aqueous [TiO(C3H4O3)(OH)2]²⁻ (distorted trigonal bipyramidal, singlet, ligand bound by 1 alcohol O and 1 carboxyl O; ligand, in any protonation state: L-lactate) was studied in B3LYP-D4/C-PCM with no outer waters, where its O–H distance for the bond involving the most positive hydrogen atom equals 0.968 Å, its vibrational ZPE equals 261.3 kJ mol⁻¹ and its coordination number of Ti equals 5.

Within DFT (r2SCAN), a Zn atom (bonded to 4 O; to 5 O without the defect; 3.77 Å from the defect) at interstitial H (charge -1; as a hydroxyl; nearest metals Zn at 2.2 Å, Zn at 2.3 Å, Zn at 2.4 Å, Zn at 2.4 Å and Zn at 2.5 Å) in amorphous In-Zn oxide (In:Zn = 1:5) (remark: such values missed their lab check; a learned potential made the glass; metals trap two of the electrons, and in HSE06 such forms are almost never as stable as charge +1; includes a lasting rearrangement of the glass) is found to have a nuclear quadrupole coupling constant C_Q of ⁶⁷Zn of -13.4 MHz and a quadrupolar asymmetry of 0.41.